KAgCrO₄ (space group P6₃) by r2SCAN+rVV10 => volume 16.5 Å³ per atom
PbSnTe4 (space group P-3m1) by r2SCAN+rVV10 => volume 32.8 Å³ per atom